Calculated properties

r2SCAN+rVV10 gives P substituting for S (site 6 of 6) in MgPb3Sn2S6 (P3m1) (1 in 18) (remark: doubtful: it includes the strain energy of another functional's geometry) a substitution energy E_sub of 2.2 eV. HSE06 hybrid DFT gives the V_Ge^0 defect (4-fold site) in strontium gold zinc germanide Sr2Au4ZnGe3 (P-4m2, No. 115) (30-site supercell) a N(E) within ~0.4 eV of E_F of 0.355 states/eV per atom. MACE-MPA-0 (machine-learned potential) predicts that the Fe_Co defect in Heusler HfCo2Sn (1-in-16 replacement) has a substitution energy E_sub of 0.2 eV. PET-OMat-S (machine-learned potential) predicts that Y2MnSe3S (R-3m) has a transverse acoustic velocity v_T in polycrystalline form of 2.047 km s⁻¹ and a Debye temperature (elastic) of 228.6 K. r2SCAN meta-GGA predicts that Cd3ZnTe2Se2 (C2) has a cell volume per atom of 30 A^3/atom. EAM (force field) gives intermetallic Co3PdNi6 (P2_1/m, No. 11) a shear modulus (VRH average) of 66.46 GPa, a modulus of elasticity (Hill average) of 176.4 GPa, an isotropic Poisson ratio (VRH) of 0.328, a longitudinal sound speed in the polycrystalline material of 5.297 km s⁻¹, a transverse acoustic velocity v_T in polycrystalline form of 2.683 km s⁻¹ and a Debye temperature (elastic) of 397.5 K. GGA-PBEsol gives the (110) surface plane of intermetallic FeZn (P4/mmm, No. 123) (d_slab = 10.7 Å) a N(E) within ~0.2 eV of E_F of 0.542 states/eV per atom, a spin polarization P close to the Fermi level of -17.55 % and a largest local spin magnetic moment μ_spin of 2.466 Bohr magnetons. r2SCAN meta-GGA predicts that the Cr_Al defect in double perovskite Sr2AlNbO6 (1-in-4 replacement) (remark: doubtful) has a substitution energy E_sub of 2.2 eV. r2SCAN meta-GGA predicts that the (10-10) surface plane of scandium gallium aluminum oxide ScGaAl2O6 (P-3m1, No. 164) (d_slab = 10.9 Å) has a mean nearest-neighbor separation of 1.873 Å, a slab thickness d between the centres of the outermost atoms of 10.42 Å and a smallest interatomic separation of 1.726 Å. DFT-LDA gives a sheet of MnCoS2 (P-4m2) (1 layer) (remark: doubtful: it includes the strain energy of another functional's geometry) a heat of formation of -0.7 eV per atom. rVV10 gives TeSe2 (C2, No. 5) (remark: doubtful: it relaxed to a cell whose proportions differ from the given one's by over 8%) a cell volume per atom of 29 A^3/atom. HSE06+D3(BJ) predicts that the v_Sn^0 defect (site 3 of 4) in VSn4S5Se5 (P3m1, No. 156) (supercell size: 45 atoms, reference: pure elements) (remark: doubtful: it includes the strain energy of another functional's geometry) has an E_f of 6.0 eV. r2SCAN meta-GGA predicts that the (100) surface plane of samarium cobalt antimonide SmCoSb2 (P4/nmm, No. 129) (d_slab = 4.3 Å) has a N(E) within ~0.2 eV of E_F of 0.950 states/eV per atom, a spin polarization P close to the Fermi level of 62.30 % and a largest local spin magnetic moment μ_spin of 5.567 Bohr magnetons. GGA-PBEsol gives the V_Co^0 defect (site 1 of 2) in intermetallic FeCo4Al5 (P4/mmm, No. 123) (40-site supercell) a N(E) within ~0.4 eV of E_F of 0.593 states/eV per atom, a spin polarization P close to the Fermi level of -12.30 %, a total spin magnetic moment of the cell of 0.882 Bohr magnetons and a largest local spin magnetic moment μ_spin of 0.404 Bohr magnetons. PBEsol+U gives the (11-20) surface plane of rubidium zinc phosphide RbZnP (P6_3/mmc, No. 194) (d_slab = 10.1 Å) a conduction band minimum below the vacuum level of 2.5 eV. r2SCAN+D3(BJ)-ATM gives Sb substituting for Ti in B11 TiAg (P4/nmm) (1 in 16) a N(E) within ~0.4 eV of E_F of 0.563 states/eV per atom.